Calculations on InGa3Al2Sb6 (C222) with PET-OMAD-S+D3(BJ) (machine-learned potential) yield a Θ_D (elastic) of 238.3 K.
With DFT (r2SCAN), we obtain for ScInSe2 (R-3m) a Θ_D (elastic) of 255.1 K.
With DFT (PBEsol), we obtain for SrCaZnBi2 (Cmc2_1) a Θ_D (elastic) of 192.6 K.
Calculations on Cr3Fe3Ir2N2 (Fmmm) with PET-OMat-S (machine-learned potential) yield a Θ_D (elastic) of 468.4 K.
With SevenNet-l3i5 (machine-learned potential), we obtain for Nb10CoRh (C2/m) a Θ_D (elastic) of 216.3 K.
Calculations on V5Ni (P2/m) with DFT (PBEsol) (remark: doubtful: it relaxed to a cell whose proportions differ from the given one's by over 8%) yield a Θ_D (elastic) of 428.9 K.
Calculations on AuInSe2 (P1) with PET-OMAD-S (machine-learned potential) yield a Θ_D (elastic) of 136.1 K.
With DFT (PBEsol), we obtain for BaLaIn4 (P6/mmm) a Θ_D (elastic) of 190.9 K.
Calculations on CaPt3ZnAl (P2/m) with DFT (PBEsol) yield a Θ_D (elastic) of 282.3 K.
With B3LYP, we obtain for CdHgZn2Te4 (Cm) a Θ_D (elastic) of 182.4 K.
Calculations on LaAuO3 (P2_1/m) with DFT (PBEsol) yield a Θ_D (elastic) of 267.4 K.
Calculations on In5GaN6 (C222) with PET-MAD-S 1.6 (machine-learned potential) yield a Θ_D (elastic) of 405.6 K.
Calculations on AgCu2Ga (P-6m2) with DFT (PBEsol) yield a Θ_D (elastic) of 312.2 K.
Calculations on GaGeSb (P-3m1) with hybrid DFT (HSE06) yield a Θ_D (elastic) of 287.9 K.
Calculations on C4SiGe5 (Cm) with GFN1-xTB (tight binding) yield a Θ_D (elastic) of 470.5 K.
With DFT (PBEsol), we obtain for In4GaAsSb4 (R3m) a Θ_D (elastic) of 207.7 K.